First-principles data

Formula  Space group  Theory  Position of the reflectivity dip [nm]  dip reflectivity R_dip [%]
La4B3C4  #10  r2SCAN meta-GGA  440  27
Ho3Ir  #62  r2SCAN meta-GGA  480  44
ScRhPdBi  #216  r2SCAN meta-GGA  620  42
Pd2PtAs  #63  r2SCAN meta-GGA  400  44
Sc3In2Te6  #12  r²SCAN+rVV10  410  38
Mg3Ga3Al  #12  r2SCAN meta-GGA  690  59
LaAgO3  #167  r2SCAN meta-GGA  580  22
Er6Zn23Ge  Fm-3m  r2SCAN meta-GGA  480  55
ScMgPdZn  #216  r2SCAN meta-GGA  430  34
Ti2PdC  #166  r2SCAN meta-GGA  580  42
Y6Ag5Al  Cmmm  r2SCAN meta-GGA  390  34
ScMg4  #87  r2SCAN meta-GGA  520  60